Simulation summary

formula  case  functional  remark  Arrhenius activation energy of the reaction from the adsorbed state at 250 °C [eV]  log10 of the rate constant from the adsorbed state in s⁻¹ at 250 °C  log10 of the reaction probability at 250 °C
NH<sub>2</sub>/NH<sub>3</sub>-terminated AlN(0001) (75%/25% of top-layer Al sites) after N-H* + MoO<sub>2</sub>Cl<sub>2</sub> → N-MoO<sub>2</sub>Cl* + HCl  reaction MoO2Cl* + H2 → MoHO2* + HCl, 1.00 nm² slab cell, gas phase at 10 Pa  transition-state theory on ωB97M-V//r²SCAN+rVV10  not checked against measurements; the polar slab has an unscreened field; the precursor's own reaction is doubtful; the reference surface relaxed to a lower form  1.76  -7.7  -20.1